Calculated properties

## ScBiO₃ (space group Pnma), (001) face, 11.1 Å film
DFT-HSE06 results
electron affinity: 2.23 eV